Calculated properties

- monoclinic Al3Pd (space group P2_1/m), Zn atom occupying an Al lattice site (3-fold site), 1 in 36: DFT (PBEsol) energy of substitution -0.02 eV
- tetragonal Mo3NbTa2(1 1 0) slab (space group P4/mmm), 9.0 Å film: r²SCAN+SOC (remark: doubtful: it includes the strain energy of another functional's geometry) surface energy 2.83 J/m²
- tetragonal V8N (space group P4_2/mnm): HISS calculated band gap Eg 0.00 eV
- monoclinic ordered Sn0.6Ge0.4Se2 (space group C2/m), free-standing 2D crystal, 1 layer: HSE06+D3(BJ) calculated band gap Eg 0.93 eV
- hexagonal AlBa3N3(11-20) slab (space group P6_3/m), 8.0 Å film: hybrid DFT (HSE06) (remark: doubtful: it includes the strain energy of another functional's geometry) surface energy 0.86 J/m²
- trigonal RuNa2F6 (space group P-31m), Cd atom occupying a Na lattice site, 1 in 6: PET-OMat-S (machine-learned potential) energy of substitution 2.04 eV
- In2CdGa5Se6S2 (space group Cm), far pair: SevenNet-l3i5 (machine-learned potential) (remark: doubtful: it includes the strain energy of another functional's geometry) defect pairing energy (negative when pairing is favourable) 0.185 eV
- monoclinic Ga5InAl2As7Sb (space group Pm): MACE-MPA-0+D3(BJ) (machine-learned potential) G_VRH 29.37 GPa, Young's modulus E in the Hill approximation 76.99 GPa, ω_max(Γ) of the simulation cell 356.6 cm⁻¹, energy of mixing ΔE_mix (reference states: In3Ga5As7Sb and Al3Ga5As7Sb, both in space group Pm) 4.223 meV per atom, ν_VRH 0.311, Vickers hardness (empirical model) 4.435 GPa
- cubic CuPd6Pt (space group Fm-3m), neutral Cu vacancy, 32-atom cell: DFT-LDA DOS near EF (about ±0.4 eV) 1.403 states/eV per atom
- Au5Cu4, (001) film, about 7 Å thick, with Ag for the outermost Au: DFT-LDA work function φ 4.41 eV
- trigonal AgLuTe2 (space group P-3m1): hybrid DFT (HSE06) a-axis length 4.309 angstrom, unit-cell parameter c 7.024 angstrom, crystallographic density Dx 7.911 g/cm³, average nearest-neighbor distance 3.043 angstrom, minimum interatomic distance 3.041 angstrom [measured: AgLuTe2 (trigonal, CuScS2 type, P3m1): density = 8.06 g/cm³ (X-ray)]
- hexagonal CdBr2 (space group P6_3mc), free-standing 2D crystal, 2 layers: r²SCAN+D3(BJ) (remark: doubtful) harmonic average of the effective mass of holes over crystal directions 0.946 m₀
- Cd5S3Se2 (space group C2), Cu substituting for Cd (site 1 of 3), 1 in 15: DFT (r2SCAN) energy of substitution 1.76 eV
- Ga5AlN3Sb3 (space group Cm): DFT (PBEsol) average volume per atom 18.2 Å³ per atom
- monoclinic Bi2BaAs (space group C2/m): revTPSS (remark: doubtful: it includes the strain energy of another functional's geometry) formation energy from the elements -0.51 eV/atom
- YCoRuGe2 (space group I-4m2): MACE-MPA-0 (machine-learned potential) lowest optical-branch frequency at the BZ center (negative for an imaginary mode) 74.73 cm⁻¹